compound; case; functional; remark; result
BH3 adsorbed on Mo(110); -; optB88-vdW//rev-vdW-DF2; the same calculation in rev-vdW-DF2 missed its lab check on binding energies; "G_ads (harmonic), 10 Pa, 200 °C -1.61 eV; G_ads (harmonic), 10 Pa, 300 °C -1.35 eV; G_ads (harmonic), 10 Pa, 400 °C -1.11 eV"
OH-terminated α-cristobalite SiO2(101), 4.9 single SiOH/nm²; "reaction O-Hf(C5H5)(NMe2)2* → O-HfH(C5H5)(NMe2)* + MeN=CH2 (β-hydride elimination; following O-H* + HfCp(NMe2)3 → O-Hf(C5H5)(NMe2)2* + HNMe2; the grafted Hf is bonded to one O of the surface), slab model with a 1.63 nm² lateral cell"; ωB97M-V//r²SCAN+rVV10; not checked against measurements; "reaction energy ΔEr to the isolated products 2.29 eV; reaction energy to separated products at the most favourable site found 2.26 eV; energy of reaction to the adsorbed products (desorption not included) 1.64 eV; desorption energy of the gaseous product 0.65 eV"
trigonal Te; interstitial chromium (Cr_i), using elemental reference phases for the atomic chemical potentials; rev-vdW-DF2 with HSE06 band edges; "an unsure finite-size correction; a lower state may be missing; not checked against measurements"; "defect formation energy at mid-gap 1.06 eV; defect charge state q (EF at midgap) 1 e"
aqueous-phase conversion of [Co(OH)(H2O)5]⁺ to [Co(OH)2(H2O)4] with release of H⁺; -; r²SCAN-D4/SMD//B3LYP-D4 with no outer waters and a literature proton hydration energy; "the same calculation in ωB97M-V/SMD missed its lab check; the method's mean absolute error on like measurements is 4.0 log units"; ionisation constant pKa at 25 °C 12.7
a-InGaZnO4; "O atom (neighbours Zn at 1.90 Å (which has 4 O), Zn at 1.95 Å (3 O), Zn at 2.00 Å (4 O), Zn at 2.09 Å (5 O); 3.51 Å from the defect) at an O vacancy (charge +1; the missing O was bonded to 2 Ga and 1 Zn; nearest metals Ga at 2.3 Å, Zn at 2.7 Å, Ga at 3.2 Å, Ga at 3.3 Å and Zn at 3.5 Å)"; HSE06 on r²SCAN geometries; "a learned potential made the glass; this form is never the stable one in HSE06"; "local s spin magnetization inside the PAW sphere 0.005 electrons; p-projected spin density integrated over the atomic PAW sphere 0.060 electrons"
the reaction cyclo[CH2CH2CH2CH2CH2CH]* → cyclo[CH2CH2CH2CH2CHCH]* + H* on Si-terminated TiSi(210) (axes b < c < a); -; harmonic transition-state theory on rev-vdW-DF2; this method missed its lab check on barriers; "log₁₀ of the forward rate constant kf (s⁻¹) at 200 °C 6.3; log₁₀ of the forward rate constant kf (s⁻¹) at 300 °C 7.6; log₁₀ of the forward rate constant kf (s⁻¹) at 400 °C 8.6; log10 of the reverse reaction rate per site in s⁻¹ at unit coverages and 300 °C 8.0"
surface reaction SiHF3* → SiF3* + H* on the Ni-terminated δ-Ni2Si(100) surface (axes b < a < c); -; harmonic transition-state theory on RPBE//rev-vdW-DF2; it probably has a faster way to split; "log₁₀ of the forward rate constant kf (s⁻¹) at 200 °C 13.0; log₁₀ of the forward rate constant kf (s⁻¹) at 300 °C 13.1; log₁₀ of the forward rate constant kf (s⁻¹) at 400 °C 13.1; log10 of the reverse reaction rate per site in s⁻¹ at unit coverages and 300 °C 11.7; log10 of the probability of reaction per surface impingement from the gas at 300 °C -0.2"
gas-phase ligand exchange between Rh(CH2CHCH2)(CO)2 and BH3 to form RhH(CO)2 and BH2CH2CHCH2; -; PBE0-D3(BJ)//ωB97X-D3(BJ); not checked against measurements; enthalpy of reaction at 298 K 89.7 kJ/mol